DFT results

Compound & Symmetry & Case & expt. & Theory & Remark & Result \\
\hline
Al3N2As & Imm2 & neutral point defect V(As), 30-atom supercell, elemental reference states & - & r2SCAN+SOC & doubtful: it includes the strain energy of another functional's geometry & ΔEf 1.49 eV \\
ordered YSc0.5In0.5N2 & R-3m & point defect Sn(Sc), 1 in every 4 substituted & - & DFT (PBEsol) & - & theoretical widest band gap in the vicinity of the Fermi level 0.973 eV; theoretical energy separation between the highest filled and lowest empty states 0.000 eV \\
HfWTe8(100) surface & P422 & 19.8 Å thick & - & DFT (PBE) & - & surface energy 0.15 J/m2 \\
L11 PtPd & R-3m & - & - & DFT (PBE) & doubtful & electronic density of states near the Fermi level (within about 0.4 eV) 1.539 states/eV per atom \\
Mg3Au & P63/mmc & - & a = 4.64, c = 8.46 Å (DO18) & DFT (PBE) & - & cell parameter a 4.706 Å; lattice constant c 8.529 Å; crystal density 5.478 g/cm³; avg. NN distance rNN 2.752 Å; minimum atomic pair distance r_min 2.717 Å \\
Ru2Ir & Immm & (100) surface, 6.8 Å film & - & DFT (PBE) & - & electronic density of states near the Fermi level (within about 0.2 eV) 1.416 states/eV per atom \\
Co3NiSi8 & Pm-3m & point defect Ru(Ni), 1 in every 4 substituted & - & DFT (PBE) & - & electronic density of states near the Fermi level (within about 0.4 eV) 0.327 states/eV per atom \\
rhombohedral Al4C3(11-20) surface & - & 8.3 Å thick & - & BLYP & - & theoretical lowest direct bandgap 1.253 eV \\
α-Ga2O3 & R-3c & - & smallest direct gap 5.32 eV (corundum) & HSE06@PBE & - & theoretical lowest direct bandgap 4.607 eV \\
ordered TaMoS2.5Te1.5 & Cm & point defect In(Mo) (12-fold site), 12.5% In doping & - & PBE+D3(BJ) & - & cell parameter a 26.25 Å; b-axis lattice constant 3.342 Å; lattice constant c 5.774 Å; avg. dopant–NN distance (2 neighbors) 2.535 Å; ΔV_atom/V_atom 1.467 % \\
ordered MgCrPBr0.5Cl0.5 & Cmm2 & - & - & RPBE & - & magnetization M 1.00 μB/atom \\
MoSeTe & P-3m1 & isolated sheet, number of layers: 3 & - & DFT-LDA & doubtful & ionization potential (IP) 4.42 eV \\
NbWS4 & P-6m2 & neutral point defect V(Nb), supercell of 24 atoms & - & GFN1-xTB (tight binding) & - & electronic density of states near the Fermi level (within about 0.4 eV) 0.489 states/eV per atom \\
Co2NiSi6 & Immm & (001) surface, 5.6 Å film & - & DFT-LDA & - & electronic density of states near the Fermi level (within about 0.2 eV) 0.458 states/eV per atom \\
SnMoS4 & Cm & sheet, 2 layers & - & r2SCAN meta-GGA & - & work function Φ 6.07 eV \\
ordered MoSe0.5Te1.5 & Pm & isolated sheet, 1L & - & PBE+D3(BJ) & - & electronic density of states near the Fermi level (within about 0.2 eV) 0.320 states/eV per atom \\
RbLaS2 & R-3m & neutral point defect V(La), 28-atom supercell, elemental reference states & - & r2SCAN meta-GGA & doubtful: it includes the strain energy of another functional's geometry & ΔEf 11.07 eV \\
Sr2Pd3AuGe4 & C222 & - & - & r2SCAN meta-GGA & - & formation energy -0.68 eV per atom \\
FeCoNi & P3m1 & - & - & rev-vdW-DF2 & - & electronic density of states near the Fermi level (within about 0.2 eV) 1.298 states/eV per atom; mean magnitude of the group velocity on the Fermi surface 2.378 10⁵ m/s; spin polarization ratio near the Fermi energy -58.38 %; largest local magnetic moment (spin contribution) 2.309 Bohr magnetons \\
ordered Ge0.5Si0.5O2 & Cmmm & - & - & DFT (PBEsol) & doubtful: it includes the strain energy of another functional's geometry & formation energy -2.28 eV per atom \\
2H-Ag & - & - & - & r2SCAN meta-GGA & - & electronic density of states near the Fermi level (within about 0.2 eV) 0.271 states/eV per atom; mean magnitude of the group velocity on the Fermi surface 13.85 10⁵ m/s \\
ordered W0.5Mo0.5Te2 & Pm & isolated sheet, 1L & - & DFT-LDA & - & work function Φ 4.73 eV \\
YHfCoNi(010) surface & Pmc21 & 5.1 Å thick & - & DFT (PBE) & - & avg. NN distance rNN 2.486 Å; film thickness (nucleus to nucleus) 4.172 Å; minimum atomic pair distance r_min 2.341 Å \\
chalcopyrite AgInS2(110) surface & - & 8.2 Å thick & - & PBEsol+D3 & - & ionization potential (IP) 5.86 eV \\
Mg6GaSb & Pmm2 & point defect Sn(Sb), 1 in every 4 substituted & - & r2SCAN meta-GGA & - & substitution energy E_sub 0.09 eV \\
Mo3TlTe3(0001) surface & P63/m & 11.5 Å thick & - & revPBE & doubtful: it includes the strain energy of another functional's geometry & surface energy 0.65 J/m2 \\
NiTe & R-3m & isolated sheet, number of layers: 3 & - & DFT-LDA & - & cleaving energy 0.64 J/m2 \\
ordered Ta0.75Nb0.25S2 & - & isolated sheet & - & r2SCAN meta-GGA & doubtful & electronic density of states near the Fermi level (within about 0.4 eV) 0.545 states/eV per atom \\
ordered InP0.5As0.5(11-20) surface & R3m & 4.3 Å thick & - & SevenNet-l3i5+D3(BJ) (machine-learned potential) & - & surface energy 0.62 J/m2 \\
WS2 & Pmn21 & sheet, 2 layers & - & PBE+D3(BJ) & - & avg. NN distance rNN 2.417 Å; thickness between the outermost atoms 9.356 Å; mean interlayer spacing ⟨d⟩ 5.886 Å \\
NiCuAl2 & P2/m & - & - & DFT (PBEsol) & - & electronic density of states near the Fermi level (within about 0.4 eV) 0.370 states/eV per atom \\
BeSiP2 & R3m & - & - & DFT (PBE) & doubtful: it includes the strain energy of another functional's geometry & formation energy -0.28 eV per atom \\